Calculated properties

α-cristobalite SiO₂(101) with a single-silanol density of 4.9 nm⁻², band of the O-H stretch of OH bonded to Hf (one mode per cell) at the reacting site before the step O-HfCl2(OH)* + H2O → O-HfCl(OH)2* + HCl (earlier: HfCl4 binds at O-H and loses Cl as HCl, then H2O replaces the grafted group's Cl with OH, releasing HCl), supercell cross-section 1.6 nm²; rev-vdW-DF2 (remark: such values missed their lab check in r2SCAN+rVV10); harmonic wavenumber 3683 cm-1
decomposition of SiIOCH(CH₃)₂* into SiOCH(CH₃)₂* and I* over Si/Ti-terminated TiSi₂(131) in the C54 phase (lattice constants ordered a < b < c); optB88-vdW//rev-vdW-DF2 (remark: not checked against measurements); reaction energy (each species adsorbed separately) -0.42 eV
the product complex of the gas-phase ligand exchange RuF5 + GeH4 → RuHF4 + GeH3F, quartet; ωB97X-D3(BJ); Ru-F distance (bond that the reaction breaks) 2.29 Å; Ru-F Mayer bond order (bond that the reaction breaks) 0.17; Ge-H distance (bond that the reaction breaks) 4.98 Å; Ge-H Mayer bond order (bond that the reaction breaks) 0.00; Ru-H distance (bond that the reaction forms) 1.55 Å; Ru-H Mayer bond order (bond that the reaction forms) 0.92
interstitial In near the interface of amorphous HfO2 on amorphous In3GaZn2O8, 1.0 Å into the amorphous HfO2 from interface 1, bonded to 4 O at charge +3, bonded to 1 In + 3 O at charge +1; HISS (remark: one site in one model; includes a wider rearrangement of the stack; not converged with the cell's size; the same calculation in HSE06 missed its lab check); transition level above valence band of amorphous In3GaZn2O8 (+3/+1) 2.28 eV
entrance-channel complex for gas-phase formation of Rh(SiClF₂)Cl₂ from RhCl₃ and SiF₂ by insertion, multiplicity: singlet; ωB97X-D3(BJ); Rh-F distance (additional bond between the two reactants) 2.17 Å; Rh-F Mayer bond order (additional bond between the two reactants) 0.23; total Hirshfeld charge on the first reactant's atoms 0.07 e
GaN in P6₃mc, substitutional Cu on the Ga site at a pure-screw threading dislocation (b = c), b = [0001], u = [0001], lowest-energy core of those found, linear defect density 1/(10.4 Å); HSE06 on r2SCAN geometries (remark: not checked against measurements); transition level above the bulk valence band (-1/-2, in the bulk) 2.94 eV
reaction Ni(iPr-amd)2(g) + SiH4(g) → NiSi(s) + 2 CH3CH(CH3)NCHCH3(g) + 4/3 CH3CCH(g) + 2 HCN(g) + 13/3 H2(g), iPr-amd: N,N'-diisopropylacetamidinate; r2SCAN+rVV10//rev-vdW-DF2 (remark: this method missed its lab check, putting depositions too far uphill); electronic reaction energy 6.51 eV; reaction free energy with each gas at 1 bar (200 °C) -0.07 eV; reaction free energy with each gas at 1 bar (300 °C) -1.22 eV; reaction free energy with each gas at 1 bar (400 °C) -2.39 eV
amorphous SiOₓ with x = 1.75 (modelled as Si40O70), one HF molecule; r2SCAN+rVV10 (remark: not checked against measurements; the glass is a bond-switching model; in some cells one of the path's saddles is unconfirmed, so the barrier may be too low); barrier to permeation (highest point of the easiest path through the glass, relative to the free gas, median over 5 cells) 0.07 eV; barrier to permeation with zero-point energy (highest point of the easiest path through the glass, relative to the free gas, median over 5 cells) 0.15 eV; barrier to diffusion (highest point of the easiest path through the glass, relative to the lowest site, median over 5 cells) 0.56 eV; barrier to diffusion with zero-point energy (highest point of the easiest path through the glass, relative to the lowest site, median over 5 cells) 0.56 eV
Lu-doped antipolar orthorhombic Pbca HfO₂ with 6.25% Lu on the cation sites and 1.56% charge-compensating O vacancies on the O sites, epitaxial constraint: polar phase (111), biaxial strain 0%, orientation of lowest energy for this phase, 1 SQS, Hf₃₀Lu₂O₆₃; HSE06 on r2SCAN+rVV10 geometries (remark: not checked against measurements); energy relative to the polar Pca21 film -10.0 meV per formula unit
monoclinic ZrO₂, hafnium-gallium pair (Hf(Zr)–Ga(Zr)), charge -1, atom: O with 1 Zr at 2.02 Å, 1 Hf at 2.04 Å and 1 Ga at 2.05 Å, 2.0 Å from the defect; r2SCAN ΔSCF (remark: such values missed their lab check); core-level O 1s binding-energy shift (relative to the same site in the perfect crystal) -0.32 eV; core-level O 1s binding-energy shift (relative to the mean over O's sites in the perfect crystal) -0.55 eV; initial-state part of the O 1s shift (relative to the same site in the perfect crystal) -0.37 eV; final-state (screening) part of the O 1s shift (relative to the same site in the perfect crystal) 0.05 eV
Si0.5Ge0.5(100)-(2×1), with one Cl on each dimer atom, etch step (*Ge)SiCl3 + Cl(g) → *Ge• + SiCl4(g) (Cl• breaking the last Si-Ge back bond, from the Si side; once the site has reacted with 2 Cl2), at a site where one Si atom starts bonded to Cl at 2.07, Cl at 2.07, Cl at 2.09, Cl at 2.68, Ge at 2.55 Å, 1.22 nm² cell; HSE06-D3(BJ)//r2SCAN+rVV10 (remark: this method missed its lab check on barriers; includes the strain of a crowded layer; one random arrangement of the alloy; other bonds change too; semilocal DFT tends to lower or remove radicals' barriers); reverse barrier (from the adsorbed products) 4.77 eV
2H-MoS₂ in P6₃/mmc, selenium-nitrogen pair (Se(S)–N(S)), 2H polytype, at the measured lattice, charge 0, C1 symmetry, local vibrational mode: the highest of 4; HSE; harmonic wavenumber 614 cm-1
the aqueous cleavage of the Si-N bond of Si(NH2)3-NHSiF3 (a cluster model of silicon nitride) by HF with H3O⁺, 3 further explicit waters, etchant at 1 mol/L, its parts already together, associative path; LC-ωPBE-D3(BJ)/SMD//B3LYP-D4 (remark: this method missed its lab check); Gibbs energy of the reactant complex relative to the separated reactants (25 °C) -33.6 kJ/mol; Gibbs energy of the first intermediate relative to the separated reactants (adduct, 25 °C) -63.2 kJ/mol; Gibbs energy of the second intermediate relative to the separated reactants (adduct, 25 °C) -108.0 kJ/mol; Gibbs energy of the third transition state relative to the separated reactants (Si-O forms, 25 °C) -83.1 kJ/mol; Gibbs energy of the third intermediate relative to the separated reactants (adduct, 25 °C) -99.6 kJ/mol; Gibbs energy of the fourth transition state relative to the separated reactants (4 H transfers, 25 °C) -93.1 kJ/mol
anatase TiO₂ in I4₁/amd, manganese atom occupying a titanium lattice site (Mn(Ti)), charge +1, spin 2, about Cs symmetry, nucleus: O with 1 Mn at 1.88 Å and 2 Ti at 1.95 Å, 1.88 Å from the atom with the most spin; r2SCAN on HSE06 geometries (remark: a lower, rearranged state exists; a state with opposed spins is lower; the ground state is unsure); quadrupole coupling eQVzz/h of ¹⁷O 2.80 MHz; net spin on the atom (in its Voronoi cell) 0.020 electrons
amorphous In-Ga-Zn oxide (In:Ga:Zn = 2:3:1), O atom (bonded to 2 In, 1 Ga and 1 Zn; 3.45 Å from the defect) at interstitial H (charge -1; as H on metal; nearest metals In at 1.8 Å, In at 2.1 Å, Ga at 2.7 Å, Ga at 2.8 Å and In at 3.2 Å); LAK on r2SCAN geometries (remark: such values missed their lab check; a learned potential made the glass; the structure isn't a minimum in HSE06; usually not the lowest form at this charge; includes a lasting rearrangement of the glass); quadrupole coupling C_Q of ¹⁷O 3.17 MHz
one monolayer of SnGeSe₂ in the SnS structure type, oriented with Ge,Se above and Sn,Se below, with the off-centring along the diagonal, lattice relaxed independently; GGA-PBEsol (remark: not checked against measurements); energy relative to the polar form 8.81 meV per 4-atom cell